Simulation summary

According to r2SCAN, La<sub>5</sub>Au<sub>2</sub>In (I4/mcm) has a La 5d PDOS at E<sub>F</sub> (states/eV/La atom) of 1.02, a La 4f PDOS at E<sub>F</sub> (states/eV/La atom) of 0.13, an Au 5d PDOS at E<sub>F</sub> (states/eV/Au atom) of 0.077, an In 5s PDOS at E<sub>F</sub> (states/eV/In atom) of 0.053 and an In 5p PDOS at E<sub>F</sub> (states/eV/In atom) of 0.72.
According to r2SCAN, Pd<sub>5</sub>Sn<sub>7</sub> (I4mm) has a Pd 4d PDOS at E<sub>F</sub> (states/eV/Pd atom) of 0.18, a Sn 5s PDOS at E<sub>F</sub> (states/eV/Sn atom) of 0.092 and a Sn 5p PDOS at E<sub>F</sub> (states/eV/Sn atom) of 0.30.
According to r2SCAN, MgIr4Ga3 (P4/mmm) has an Ir 5d PDOS at E<sub>F</sub> (states/eV/Ir atom) of 0.18, a Ga 4s PDOS at E<sub>F</sub> (states/eV/Ga atom) of 0.008 and a Ga 4p PDOS at E<sub>F</sub> (states/eV/Ga atom) of 0.070.
At the r2SCAN level, TaNb3V8 (P3m1) shows a Ta 5d PDOS at E<sub>F</sub> (states/eV/Ta atom) of 0.52, a Nb 4d PDOS at E<sub>F</sub> (states/eV/Nb atom) of 0.45 and a V 3d PDOS at E<sub>F</sub> (states/eV/V atom) of 0.80.
According to r2SCAN, HfCr<sub>2</sub>Al<sub>5</sub> (I4/mmm) has a Hf 5d PDOS at E<sub>F</sub> (states/eV/Hf atom) of 0.63, a Cr 3d PDOS at E<sub>F</sub> (states/eV/Cr atom) of 0.62 and an Al 3p PDOS at E<sub>F</sub> (states/eV/Al atom) of 0.19.
At the r2SCAN level, Cu2MnAlSe4 (I-4) shows a Cu 3d PDOS at E<sub>F</sub> (states/eV/Cu atom) of 0.56, a Mn 3d PDOS at E<sub>F</sub> (states/eV/Mn atom) of 0.22, an Al 3p PDOS at E<sub>F</sub> (states/eV/Al atom) of 0.032 and a Se 4p PDOS at E<sub>F</sub> (states/eV/Se atom) of 0.43.
At the r2SCAN level, AgZn<sub>3</sub> (P-6m2) shows an Ag 4d PDOS at E<sub>F</sub> (states/eV/Ag atom) of 0.033 and a Zn 3d PDOS at E<sub>F</sub> (states/eV/Zn atom) of 0.005.
At the r2SCAN level, Zr<sub>8</sub>Si (I4/mmm) shows a Zr 4d PDOS at E<sub>F</sub> (states/eV/Zr atom) of 0.87 and a Si 3p PDOS at E<sub>F</sub> (states/eV/Si atom) of 0.13.